Computed values

formula; symmetry; case; theory; remark; result
AlF3; Pm-3m; point defect Ti_Al, sublattice concentration 1/8; GGA-PBEsol; doubtful: it includes the strain energy of another functional's geometry; substitution energy 1.5 eV
(010) IIn surface; Cmcm; 6.2-Å-thick slab; r²SCAN; -; electron affinity 2.5 eV